DFT results

r²SCAN gives Hg2 Pb4 S1 Se4 Te1 (Cm) (at the lattice parameters of Cd₄Hg₂Se₄TeS) (remark: without LO-TO splitting) a highest-frequency Γ mode without LO–TO splitting of 203 cm^-1.